Q: What does DFT-PBEsol give for YPtSi [Pnma] (r2SCAN structure, axes b < a < c)?
A: The G/A (ballistic) across (001) is 0.374 ×10¹⁵ S/m², the G/A (ballistic) across (100) is 0.389 ×10¹⁵ S/m², the G/A (ballistic) across (010) is 0.592 ×10¹⁵ S/m², the G/A (ballistic) across (110) is 0.539 ×10¹⁵ S/m², the G/A (ballistic) across (101) is 0.382 ×10¹⁵ S/m² and the G/A (ballistic) across (011) is 0.556 ×10¹⁵ S/m².

Q: What does DFT-PBEsol give for Ba2N [R-3m] (r2SCAN structure) (remark: without dispersion, so weakly bound layers or chains may lie too far apart)?
A: The G/A (ballistic) across (0001) is 0.101 ×10¹⁵ S/m², the G/A (ballistic) across (10-10) is 0.265 ×10¹⁵ S/m², the G/A (ballistic) across (11-20) is 0.276 ×10¹⁵ S/m² and the G/A (ballistic) across (10-11) is 0.263 ×10¹⁵ S/m².